{"formula": "Cd2SeS", "sg": "F-43m", "xc": "HSE06@PBE", "computed band gap [eV]": 1.46}
{"formula": "AlGa₂N₃", "sg": "No. 156", "xc": "PBEsol", "bulk modulus [GPa]": 193}
{"formula": "ordered Si₀.₅Ge₂.₅N₄", "sg": "No. 6", "case": "biaxially strained by -1.5% in the (001) plane", "xc": "LAK", "remark": "doubtful", "hole mass (harmonic mean over directions) [m_e]": 3.951}
{"formula": "ZnScGe", "sg": "No. 189", "xc": "vdW-DF-C09", "remark": "without LO-TO splitting", "highest zone-center phonon [cm⁻¹]": 245}